{"formula": "(001)-oriented Ta4SiSe8 surface", "sg": "F-43m", "case": "5.2 Å slab", "xc": "hybrid DFT (HSE06)", "vacuum work function [eV]": 4.83}
{"formula": "Bi3SbS2Te4", "sg": "Pm", "xc": "TASK", "directionally averaged hole effective mass (harmonic mean) [mₑ]": 0.218}
{"formula": "(11-20)-oriented RbNiBr3 surface", "sg": "P63/mmc", "case": "7.2 Å slab", "xc": "DFT (PBEsol)", "remark": "not the ground state", "ionization potential (IP) [eV]": 5.20}
{"formula": "(101)-oriented Mn2FeB2 surface", "sg": "P4/mbm", "case": "9.0 Å slab", "xc": "BEEF-vdW", "remark": "doubtful: it includes the strain energy of another functional's geometry", "surface energy [J/m²]": 3.14}
{"formula": "NiO2", "case": "fluorine replacing oxygen (F_O) in a sheet, substituted fraction x = 1/24", "xc": "DFT (PBEsol)", "total magnetization of the cell [μ_B]": 1}
{"formula": "(100)-oriented Nb3MoCN2 surface", "sg": "Immm", "case": "10.9 Å slab", "xc": "PET-OMat-S (machine-learned potential)", "surface energy [J/m²]": 1.24}
{"formula": "Na2CdSTe", "sg": "P3m1", "case": "(11-20) surface, 6.8 Å film", "xc": "PET-OMat-S (machine-learned potential)", "surface energy [J/m²]": 0.32}
{"formula": "(10-10)-oriented ScAgGe surface", "sg": "P-62m", "case": "13.8 Å slab", "xc": "DFT (PBEsol)", "mean density of states in a window of roughly ±0.2 eV centred on EF [states/eV per atom]": 0.400}